Computed values

Cd₂Ag₄Ge₂SeSTe₆ (Pm, #6)
functional: r²SCAN
energy of mixing from Ag2CdGeSeTe3 and Ag2CdGeSTe3 in the Ama2 structure: -0.543 meV/atom